Simulation summary

Q: What does r²SCAN molecular dynamics give for the recoil ejection of HfF3 from the surface of fluorinated m-HfO2(001) with 7.6 bridging F nm⁻², plus 0.9 nm⁻² O → 2 F replacements (single trajectory, E_recoil = 23.94 eV, HfF3 with its bridging ligands kicked collectively along the outward normal, 4 Hf–O + 3 F–Hf bonds to the surface, Hf depth 2.30 Å below the top atom, cell area 1.06 nm², 0 K, leaving fragment = kicked atoms + ligands still attached − any lost) (remark: may be off, as the trajectory didn't conserve energy well)?
A: The drag-back force on the escaping fragment at 109.7 fs is 3.50 eV/Å, the drag-back force on the escaping fragment at 132.56 fs is 1.93 eV/Å, the drag-back force on the escaping fragment at 155.92 fs is 3.80 eV/Å, the drag-back force on the escaping fragment at 183.44 fs is 0.95 eV/Å, the drag-back force on the escaping fragment at 214.03 fs is 1.34 eV/Å and the drag-back force on the escaping fragment at 246.94 fs is 0.66 eV/Å.